{"formula": "ordered MgS0.2Se0.8", "sg": "I-4m2", "xc": "DFT (PBEsol)", "remark": "doubtful", "hole conductivity effective mass (directional harmonic mean) [mₑ]": 0.536}